{"compound": "monoclinic Bi6Te3S5", "space_group": "No. 8", "method": "r2SCAN+D3(BJ)", "remark": "doubtful: the cell and its end members may not have kept one structure", "energy of mixing from Bi3Te4 and Bi3S4 in the R-3m structure [meV/atom]": 8.036}